SevenNet-l3i5+D3(BJ) (machine-learned potential) gives WSSe (R3m) (+1.5% biaxial strain in the (0001) plane) a volume of 18.6 Å³/atom.

DFT (LDA) predicts that SnGe (F-43m) (at 3 GPa) has a volume of 26.8 Å³/atom.

DFT-PBE gives W2Mo (P-3m1) (-0.75% biaxial strain in the (0001) plane) a density of states within about 0.2 eV of the Fermi level of 0.492 states/eV per atom and a mean Fermi velocity of 8.008 10⁵ m/s.

DFT-PBE predicts that VNbN2 (P321) has a density of states within about 0.4 eV of the Fermi level of 0.249 states/eV per atom.